{"compound": "low-cristobalite SiO₂(101) carrying 4.9 single (Q³) SiOH groups per 100 Å²", "system": "reaction O-SiH3* + HCOOH → O-SiH2(O2CH)* + H2 (co-reactant's ligand exchange; following O-H* + SiH3(NiPr2) → O-SiH3* + HNiPr2; the grafted Si is bonded to one O of the surface), lateral cell size 1.63 nm²", "method": "transition-state theory on RPBE//r2SCAN+rVV10", "remark": "r2SCAN+rVV10 missed its lab check on barriers", "log10 of the rate constant of crossing the barrier in s⁻¹ (from the adsorbed state, 300 °C)": -0.9, "log10 of the rate constant of crossing the barrier in s⁻¹ (from the adsorbed state, 400 °C)": 0.9}